Compound  Space group  System  Theory  Result
zinc-blende CdSe  -  ε_[001] = +3%, uniaxial  PBE  energy relative to the unstrained structure 2.022 meV per atom; uniaxial stress (+ tensile, − compressive) 0.805 GPa
Mg2CrMoO8  Amm2  ε_[100] = -2.25%, uniaxial  PBEsol  energy relative to the unstrained structure 1.805 meV per atom; uniaxial stress (+ tensile, − compressive) -1.843 GPa
Cs4InNbBr12  R-3m  ε_[11-20] = +1.6%, uniaxial  PBE  energy relative to the unstrained structure 0.206 meV per atom; uniaxial stress (+ tensile, − compressive) 0.124 GPa
Hf2TiNbN4  Pmmm  -1% biaxial strain in the (100) plane  PET-OMat-S (machine-learned potential)  energy relative to the unstrained structure 3.255 meV per atom; average in-plane normal stress (+ tensile, − compressive) -4.815 GPa